* bare (010) surface of NiSi (space group Pnma, b < a and b < c), surface Ni atom (bonded to 5 Si, and to Al of the adsorbate; 0.1 Å below the adsorbate-free surface's top heavy atom) beside reacted AlMe3 (split into C2H6Al (on Ni and Si) and CH3 (on Si)), adsorbed at an areal density of 0.89/nm²: r2SCAN+rVV10 (remark: the thin slab distorts; the surface is metastable, as it has a lower form; other products may be lower) min. Ni-Si bond distance 2.26 Å, max. Ni-Si bond distance 2.52 Å, substrate–adsorbate bond distance d(Ni–Al) 2.55 Å